Computed values

According to r2SCAN, tetragonal Ba8Ca3Nb5O24 (#139) has a formation energy of -3.17 eV/atom.
At the HSE06 level, triclinic Ag16InGa15Se24S8 (#1) shows a V/N of 24.4 A^3/atom.
According to r2SCAN+rVV10, trigonal ZnHfCl6 (#163) has a D_calc of 3.86 g/cm^3, an E_compound − E_competing phases of 0 meV per atom and a cohesive energy Ec of 3.92 eV/atom.
According to PET-MAD, the trigonal CaLaNi2Si2 (10-12) surface (#164) has a ΔE_ads of undissociated NH3 (relaxed and computed with an ML potential) of -0.82 eV.
At the r2SCAN+rVV10, against HSE06's band edges level, a H interstitial defect in monoclinic SiTeS (#14) shows a min(ET − EV, EC − ET) for the deepest defect level of 1.33 eV, a donor energy level below the bottom of the conduction band of 1.33 eV, an acceptor level position above Ev of 1.35 eV and an E_f(H_i⁺, EF = E_VBM) of 0.50 eV.
According to r2SCAN, Sc3AuN (Imma) has a formation energy of -1.33 eV/atom.
At the r2SCAN level, Hf2TcAl (P4/mmm) shows a magnetic moment of 0.00 μB per atom.
According to HSE06, tetragonal CuAlSnSe4 (#82) has a V/N of 25.4 A^3/atom.
According to r2SCAN, the tetragonal SrAl3Si (112) surface (#107) has a surface energy per unit area of 0.67 J/m2.
According to r2SCAN, the hexagonal DyEr3 (0001) surface (#194) has an adsorption energy of intact H2 (r²SCAN) of -0.10 eV.
According to r2SCAN, orthorhombic Pt3CuAl (#65) has a bulk modulus B0 of 227 GPa.
At the r2SCANh level, orthorhombic Cs2PdAs2 (#63) shows a formation energy of -0.68 eV/atom.
At the r2SCAN level, orthorhombic Sr2BiO4 (#55) shows a D_calc of 6.57 g/cm^3, an E_compound − E_competing phases of 41 meV per atom, a cohesive energy Ec of 4.72 eV/atom and an electronic density of states at the Fermi level N(EF) of 0.29 per eV per atom.
According to r2SCAN, a neutral Se vacancy defect in orthorhombic SrCu2GeSe4 (#40) (Se-rich) has an E_form of 1.77 eV.
According to r2SCAN, tetragonal ScNi4Sb2 (#136) has a magnetic moment of 0.00 μB per atom.
According to r2SCAN, Co2Be (I4/mmm) has a maximum local magnetic moment of 1.54 μB, a spontaneous magnetization of 1.14 T, an abs(P(EF)) of 35 % and an energy advantage of parallel spin alignment over the best alternative arrangement of 27 meV per magnetic atom.
At the r2SCAN+U+rVV10 level, the trigonal Ti2V4O9 (10-14) surface (#165) shows a surface energy per unit area of 1.84 J/m2.
According to r2SCAN+U, β-sodium ferrite has a D_calc of 3.39 g/cm^3. Experimentally, NaFeO2 (Pna21) has a density of 3.36 g/cm³ (β, orthorhombic, calculated from X-ray cell).
According to HSE06, BeZnSi2P4 (I-4) has a magnetic moment of 0.00 μB per atom.
According to r2SCAN, rhombohedral Zr4BN3 (#166) has a shear modulus G of 149 GPa and a modulus of elasticity in tension of 367 GPa.
According to r2SCAN+rVV10, orthorhombic ZrTi3N4 (#65) has a computed band-gap energy of 0.00 eV.
According to r2SCAN+U, at the ground state's structure, triclinic NaGdCl4 (#2) has an estimated energy of the trivalent cerium 5d state below the bottom of the conduction band of 0.66 eV.
According to r2SCAN, orthorhombic Zr31ReGa16 (#42) has a formation energy of -0.52 eV/atom.
According to r2SCAN, orthorhombic Cu3GeO4 (#31) (remark: the magnetic order is undecided) has a maximum local magnetic moment of 0.34 μB, a spontaneous magnetization of 0.13 T, an abs(P(EF)) of 100 % and an energy advantage of parallel spin alignment over the best alternative arrangement of 0.0 meV per magnetic atom.